DFT results

With r²SCAN+rVV10, we obtain for the (100) surface plane of iron ditelluride [C2/m] a vacuum work function of 5.3 eV.